Simulation summary

Q: What does r2SCAN give for C54 titanium digermanide(010) surface [Fddd, #70] (10.7 Å thick film)?
A: The nearest-neighbor distance averaged over all atoms is 2.604 Å, the vertical distance between the film's topmost and bottommost nuclei is 9.857 Å and the separation of the closest pair of atoms is 2.553 Å.

Task: estimate the r2SCAN result for Ti substituting for Sc in Sc4Zr [C2/m] (1 in 24).
Answer: length of lattice vector a 10.24 Å, b 4.571 Å, lattice constant c 7.264 Å, mean dopant–neighbour distance over the 12 closest atoms 3.182 Å and volume change per atom -1.135 %

Task: estimate the PBEsol result for RuNi8(110) surface [I4/mmm, #139] (10.5 Å thick film).
Answer: electron work function 5.01 eV

Task: estimate the PBEsol result for an As-for-Ge substitution (site 6 of 6) in SnSi6CGe6 [Cm, #8] (1/18 substitution).
Answer: density of states within about 0.4 eV of the Fermi energy 0.084 states/eV per atom